Computed values

Task: estimate the PBEsol result for hexagonal ScS (scandium sulfide) (P-6m2, hexagonal) (at the lattice parameters of ScSe).
Answer: near-Fermi-level density of states (DOS, window half-width ≈ 0.2 eV) 1.450 states/eV per atom, average v_F 2.087 10⁵ m/s, free-carrier plasma energy averaged over all directions 3.560 eV, free-carrier plasma energy in the ab plane 3.714 eV, intraband plasma frequency ω_p (E ∥ c) 3.231 eV and orientationally averaged ρλ figure of merit 10.20 10⁻¹⁶ Ω m²

Q: What does PBEsol+SOC give for tetragonal Hf2WSb (hafnium tungsten antimonide) (P4/mmm, tetragonal)?
A: The near-Fermi-level density of states (DOS, window half-width ≈ 0.2 eV) is 0.711 states/eV per atom.

Q: What does LDA give for hexagonal Ta-Au compound TaAu3 (P-6m2, hexagonal)?
A: The near-Fermi-level density of states (DOS, window half-width ≈ 0.2 eV) is 0.459 states/eV per atom and the average v_F is 5.967 10⁵ m/s.

Q: What does PBEsol give for cubic Mg-Lu-Ag compound Mg2LuAg (F-43m, cubic)?
A: The near-Fermi-level density of states (DOS, window half-width ≈ 0.2 eV) is 0.595 states/eV per atom, the average v_F is 4.915 10⁵ m/s, the G_Hill is 25.77 GPa, the E_VRH is 67.50 GPa, the second-order elastic constant C11 is 73.65 GPa and the second-order elastic constant C12 is 51.83 GPa.

Task: estimate the optPBE-vdW result for monoclinic Al-In compound Al2In (C2/m, monoclinic).
Answer: near-Fermi-level density of states (DOS, window half-width ≈ 0.2 eV) 0.463 states/eV per atom

Task: estimate the MS-B86bl result for tetragonal V-Al compound V2Al3 (P4/m, tetragonal).
Answer: near-Fermi-level density of states (DOS, window half-width ≈ 0.2 eV) 0.638 states/eV per atom

Task: estimate the HSE06 result for hexagonal V2GaC (vanadium gallium carbide) (P63/mmc, hexagonal) (+2.4% uniaxial deformation along [11-20]).
Answer: near-Fermi-level density of states (DOS, window half-width ≈ 0.2 eV) 0.422 states/eV per atom, strain energy 6.774 meV per atom and longitudinal stress in uniaxial tension (+) or compression (−) 7.444 GPa

Task: estimate the LDA result for gamma TiAl.
Answer: near-Fermi-level density of states (DOS, window half-width ≈ 0.2 eV) 0.921 states/eV per atom and average v_F 3.628 10⁵ m/s